(11-20) Sn3Ge4C surface in #156, 10.1 Å film
functional: r2SCAN
nearest-neighbor distance averaged over all atoms: 2.359 Å
geometric slab thickness excluding atomic radii: 9.480 Å
closest atom–atom distance: 1.838 Å

W3Mo2S10 in #8, two-dimensional structure, 2 layers
functional: r²SCAN+D3(BJ)
nearest-neighbor distance averaged over all atoms: 2.401 Å
height difference Δz between the highest and lowest atoms: 9.315 Å
average interlayer spacing: 6.196 Å